First-principles data

Task: estimate the hybrid DFT (HSE06) result for K₃RbGe₂As₄ (space group Cm).
Answer: average distance between Rb and its 10 nearest neighbours 3.664 Å and average distance between K and its 10 nearest neighbours 3.635 Å